DFT-r2SCAN gives an isolated 2.95 nm thick (001) slab of NbAs in I41md, tetragonal (asymmetric slab of 20 atomic layers, Nb-terminated top surface with an ordered H adlayer at 8.3 atoms/nm², T = 300 K, transport along the lower-conductance in-plane <100> direction, projected onto atomic spheres) (remark: magnetic here, unlike the bulk, perhaps spuriously; its moments are unsure; functionals differ widely on its moments; not relaxed again in its lowest spin state; another spin state competes) a fraction of the ballistic conductance carried by layer 6 from the top (As) of 0.9 %, a fraction of the ballistic conductance carried by layer 7 from the top (Nb) of 5.5 %, a fraction of the ballistic conductance carried by layer 8 from the top (As) of 0.6 %, a fraction of the ballistic conductance carried by layer 9 from the top (Nb) of 3.7 %, a fraction of the ballistic conductance carried by layer 10 from the top (As) of 0.7 % and a fraction of the ballistic conductance carried by layer 11 from the top (Nb) of 4.7 %.
rev-vdW-DF2 predicts that an antiparallel bilayer of H-WTe2 on HfS2 in AbC BaB stacking (atomic planes listed from the bottom, A/B/C for anions, layers strained to share one in-plane unit cell) (remark: not checked against measurements; rough, as the gap is nearly or fully closed) has a valence band maximum with respect to the top-surface vacuum level of -4.952 eV and a conduction band edge Ec relative to the vacuum level on the upper side of -4.997 eV.
r2SCAN ΔSCF on HSE06 geometries predicts that a Si atom (bonded to 3 O at 1.59 Å and 1 Cl at 2.12 Å; bonded to the added Cl; 1.8 Å into the amorphous SiO2 from the interface) at an O vacancy with added Cl (charge +1; 0.4 Å into the amorphous SiO2 from the interface) in a stack of amorphous SiO2 on amorphous InGaZnO4 (model 2) (remark: atoms' shifts narrowly missed their lab check; one small model of the interface; includes a wider rearrangement of the stack; the frozen core made Si's shifts 12% too large in test molecules) has a Si 2p BE shift (reference: mean peak position inside the amorphous SiO2, defect absent) of 0.95 eV.
LC-ωPBE-D3(BJ)/SMD//B3LYP-D4 gives the aqueous cleavage of the Si-O bond of Si(OH)F2-OSiH3 (a cluster model of SiO2) by OH⁻ (2 further explicit waters, etchant at 1 mol/L, associative path) (remark: this method missed its lab check) a Gibbs free energy of association of the separated reactants into the reactant complex at 25 °C of -44.3 kJ/mol, a Gibbs free energy of the first transition state (Si-O bond formation and 2 H transfers) relative to the separated reactants at 25 °C of 7.5 kJ/mol, a G(adduct intermediate) − G(separated reactants) at 25 °C of -64.3 kJ/mol, a Gibbs free energy of TS2 (Si–O bond cleavage) relative to the separated reactants at 25 °C of -8.5 kJ/mol and a free energy of the product complex with respect to the isolated reactants at 25 °C of -53.7 kJ/mol.
PBEsol on HSE06 geometries predicts that Tc on Ga's site in InGaZnO4 in P2/m (Ga and Zn ordered in rows, charge 0, spin 2, about Cs symmetry, nucleus: Ga with 5 O at 1.84 to 2.23 Å, 3.41 Å from the atom with the most spin, mean of 2 alike) (remark: the isotropic part lacks core polarization) has a ⁶⁹Ga isotropic hyperfine coupling of 47.4 MHz and a ⁶⁹Ga anisotropic hyperfine parameter b (A∥ = a + 2b) of 1.32 MHz.
r2SCAN molecular dynamics predicts that one impact of a neutral 35 eV Ar atom on Mo(110) surface with θ_O = 0.5 ML in threefold hollow sites and (2×1) order (θi = 0°, aim point 0.1 Å off the centre of the largest gap between the top atoms, impact parameters 1.57 Å to Mo (0.1 Å below the top) and 1.60 Å to Mo (0.1 Å below the top), T = 0 K, depth zero at the host's topmost atom and positive inward) (remark: one trajectory, not a mean) has a PE gain (t = 200.4 fs) of 10.02 eV and a PE gain (t = 368.4 fs) of 14.14 eV.
DFT-PBEsol gives HfC in Fm-3m (in shear on (001) along [110], other stresses relaxed) (remark: the same calculation in r2SCAN missed its lab check) an ideal shear strength τ_max (first peak of true stress vs. strain) of 30.7 GPa.
r2SCAN+rVV10 on rev-vdW-DF2 geometries predicts that an ordered monolayer of the silanetriol C12H28O3Si (O-H* + R-Si(OH)3 → O-Si(OH)2R* + H2O, R = dodecyl) on Si(111), with one OH on each top Si atom (remark: this kind of calculation missed its lab check; the silanes aren't cross-linked) has a surface coverage giving the lowest energy per molecule, out of 3.13 and 3.91 of 3.13 molecules/nm².
r2SCAN-D4//ωB97X-D3(BJ) gives the gas-phase ligand exchange via proton transfer RhCl3 + (CH3)3CNH2 → Rh((CH3)3CNH)Cl2 + HCl (remark: the same calculation in ωB97M-V missed its lab check on transition metals' reaction enthalpies; a ground state's spin is unsure) a ΔH_rxn at 298 K of -38.8 kJ/mol.
rev-vdW-DF2 predicts that the reaction CFO* → CO* + F* on Ir(100) has a transition-state C–F bond length for the bond being broken of 1.46 Å, a magnitude of the imaginary frequency at the transition state in the rigid-slab approximation of 53 cm^-1, a net QTAIM charge on the adsorbate in the transition state of -0.37 e and a ZPE correction to the forward barrier of -0.03 eV.
optB88-vdW//rev-vdW-DF2 predicts that the reaction SiH3N(CH3)2* → N(CH3)2* + SiH3* on Si-terminated CoSi2(111) precovered with 1.8 PF3 per nm² (cell cross-section 1.12 nm^2) (remark: the same calculation in rev-vdW-DF2 missed its lab check on clean surfaces' barriers; a lower path may have been missed) has a transition-state energy relative to the adsorbed reactant of 0.45 eV.
LAK on r2SCAN geometries predicts that a Ga atom (bonded to 4 O; 3.51 Å from the defect) at interstitial H (charge +1; as a hydroxyl; nearest metals Ga at 2.3 Å, In at 2.7 Å, Ga at 3.1 Å, In at 3.3 Å and Ga at 3.3 Å) in amorphous oxide of In and Ga in the atomic ratio 1:2 (remark: such values missed their lab check; a learned potential made the glass) has a ⁷¹Ga quadrupolar coupling constant C_Q of -11.3 MHz.
LAK with a full core hole on r2SCAN geometries predicts that the O atom (of those within 4 Å) whose 1s level changes most at an O vacancy (charge 0) in amorphous oxide of Ga and Zn in the atomic ratio 1:2 (remark: such values missed their lab check; a learned potential made the glass; some sites include a lasting rearrangement of the glass) has a photon energy at which the O K-edge cross-section first reaches 0.25 Mb, averaged over the 5 sites bonded to 1 Ga and 3 Zn (1 eV broadening, calibrated to the measured ZnO peak) of 531.80 eV, a 8-site average of the K-shell photoabsorption threshold Eth of O in 4-fold Zn coordination (0.25 Mb crossing, 1 eV smearing, calibrated to the experimental ZnO peak position) of 531.75 eV, a mean O K-edge centroid energy for 28 sites (528–548 eV window, 1 eV broadening, calibrated against the experimental ZnO peak) of 538.61 eV, a spectral centre of mass of the O K-edge absorption (528 to 548 eV, 1 eV smearing, calibrated using the measured peak of ZnO, minimum among 28 sites) of 538.21 eV, a center of gravity of the O K-edge absorption spectrum between 528 and 548 eV (broadened by 1 eV, calibrated against the measured peak of ZnO, highest of 28 sites) of 539.05 eV and a 1σ spread of the O K-edge absorption centroid over 28 sites of 0.19 eV.
BEEF-vdW on rev-vdW-DF2 geometries predicts that an ordered monolayer of the alkyne C8H6 (R-C≡CH → RCC* + ½ H2, R = phenyl) on bare Cu(100) (4.51 molecules per nm², 2 per cell) (remark: this kind of calculation missed its lab check; such changes were mostly too negative) has a WF shift vs. uncoated substrate of -1.44 eV.
G0W0@ωB97X-D3(BJ)//ωB97X-D3(BJ) predicts that gaseous Hf(EtCp)(NMe2)3 (name: tris(dimethylamido)(ethylcyclopentadienyl)hafnium) (remark: not checked against measurements) has a negative of the energy of occupied level 13 relative to vacuum, counted from the highest, degenerate levels grouped of 14.5 eV, a negative of the energy of occupied level 14 relative to vacuum, counted from the highest, degenerate levels grouped of 14.9 eV, a negative of the energy of occupied level 15 relative to vacuum, counted from the highest, degenerate levels grouped of 15.0 eV, a negative of the energy of occupied level 16 relative to vacuum, counted from the highest, degenerate levels grouped of 15.3 eV, a negative of the energy of occupied level 17 relative to vacuum, counted from the highest, degenerate levels grouped of 15.7 eV and a negative of the energy of occupied level 18 relative to vacuum, counted from the highest, degenerate levels grouped of 16.7 eV.
r2SCAN-D4/SMD//B3LYP-D4 predicts that the aqueous cleavage of the Si-Si bond of SiF3-SiF3 (a cluster model of silicon) by HF2⁻ (3 further explicit waters, etchant at 1 mol/L, associative path) (remark: this method missed its lab check) has a Gibbs energy of activation at 25 °C taken as the largest increase from the reactants or any preceding minimum of 50.2 kJ/mol and a log10 k (Eyring, per bond, k in s⁻¹, 25 °C, 1 M etchant) of 4.0.